Formula & System & Functional & ¹⁴N nuclear quadrupole coupling constant [MHz] & Voronoi spin population of the atom [electrons] \\
\hline
w-AlN & Zr_Al-O_N, charge +1, spin 1/2, about Cs symmetry, nucleus: N with 3 Al at 1.87 to 1.88 Å and 1 Zr at 2.21 Å, 2.21 Å from the atom with the most spin & r²SCAN on HSE06 geometries & 0.34 & 0.056 \\